According to LAK on r2SCAN+rVV10 geometries, Se-site-doped 2H-WSe2 (P63/mmc) with an atomic ratio Sb/(Se + Sb) of 2.08% (6.7×10²⁰ cm⁻³) (layered crystal in bulk form, neutral dopant superlattice, r2SCAN+rVV10 cell parameters of the undoped host, SOC excluded) (remark: the same calculation in HSE06 missed its lab check; the sampled k-points may miss some valleys) has an optical effective mass for the same hole doping modelled by a uniform neutralising background instead of dopants of 0.830 mₑ and an unscreened intraband plasma energy ħω_p of the undoped host cell charged with an equal number of holes in jellium of 1.06 eV.
At the TASK on r2SCAN geometries level, BAs (F-43m) with Zn replacing 1.56% of the B atoms (5.7×10²⁰ cm⁻³) (non-SOC calculation, ordered array of neutral impurities, host at its undoped r2SCAN lattice constants) (remark: the same calculation in HSE06 missed its lab check) shows an optical effective mass of the undoped host at the same hole concentration in the rigid-band approximation of 0.292 mₑ and an unscreened plasma frequency ħω_p (rigid-band model of the undoped host, same hole density) of 1.64 eV.
At the TASK on r2SCAN geometries level, InAlP2 (P-4m2) with Cd on 3.12% of the Al sites (3.4×10²⁰ cm⁻³) (ordered alloy, periodic array of neutral dopants, at the undoped r2SCAN lattice, no spin-orbit coupling) (remark: the same calculation in HSE06 missed its lab check) shows an optical effective mass of the undoped host at the same hole concentration in the rigid-band approximation of 0.580 mₑ and an unscreened plasma frequency ħω_p (rigid-band model of the undoped host, same hole density) of 0.899 eV.
According to TASK on r2SCAN geometries, BP (F-43m) with Si on 3.12% of the B sites (1.3×10²¹ cm⁻³) (periodic array of neutral dopants, at the undoped r2SCAN lattice, no spin-orbit coupling) (remark: the same calculation in HSE06 missed its lab check) has an optical effective mass for the same electron doping modeled by a rigid Fermi-level shift in the undoped host of 0.387 mₑ and an unscreened plasma energy of the undoped host in the rigid-band approximation at the same electron concentration of 2.19 eV.
At the HSE06 on r2SCAN geometries level, AlAs (F-43m) with S replacing 3.12% of the As atoms (6.8×10²⁰ cm⁻³) (non-SOC calculation, ordered array of neutral impurities, host at its undoped r2SCAN lattice constants) (remark: this method missed its lab check) shows an optical effective mass for the same electron doping modeled by a rigid Fermi-level shift in the undoped host of 0.398 mₑ and an unscreened plasma energy of the undoped host in the rigid-band approximation at the same electron concentration of 1.54 eV.
At the LAK on r2SCAN geometries level, BP (F-43m) with C on 1.56% of the P sites (6.7×10²⁰ cm⁻³) (periodic array of neutral dopants, at the undoped r2SCAN lattice, no spin-orbit coupling) (remark: the same calculation in HSE06 missed its lab check) shows an optical effective mass of the undoped host at the same hole concentration in the rigid-band approximation of 0.398 mₑ and an unscreened plasma frequency ħω_p (rigid-band model of the undoped host, same hole density) of 1.52 eV.
According to LAK on r2SCAN geometries, P4̅m2 InAlP2 with Se at 1.4×10²¹ cm⁻³ on 6.25% of P sites (chemically ordered alloy, periodic neutral impurities, r2SCAN lattice of the undoped host, spin-orbit coupling neglected) (remark: the same calculation in HSE06 missed its lab check) has an optical effective mass for the same electron doping modeled by a rigid Fermi-level shift in the undoped host of 0.489 mₑ and an unscreened plasma energy of the undoped host in the rigid-band approximation at the same electron concentration of 1.96 eV.
At the TASK on r2SCAN geometries level, GaP (F-43m) with C on 3.12% of the P sites (7.7×10²⁰ cm⁻³) (periodic array of neutral dopants, at the undoped r2SCAN lattice, no spin-orbit coupling) (remark: the same calculation in HSE06 missed its lab check) shows an optical effective mass of the undoped host at the same hole concentration in the rigid-band approximation of 0.436 mₑ and an unscreened plasma frequency ħω_p (rigid-band model of the undoped host, same hole density) of 1.56 eV.